Simulation summary

| Compound | Theory | Remark | Rate constant k(400 °C) per path for descent of the step by the exchange mechanism [s⁻¹] |
|---|---|---|---|
| one Mo adatom at the triangular-microfaceted B step of the Cu(111) surface | transition-state theory on r²SCAN+rVV10 | this method missed its lab check on barriers; the adatom is metastable, as it's lower once it enters or rearranges the surface; the prefactor is assumed, and may be tenfold off; only a scale, as the barrier is under 3 kT | 4.7e+10 |